Simulation summary

Formula; Space group; System; Theory; Gravimetric capacity when filled with Mg [mAh/g]
ScTi₂Se₆; P-31m, No. 162; element: Mg; r²SCAN+rVV10; 84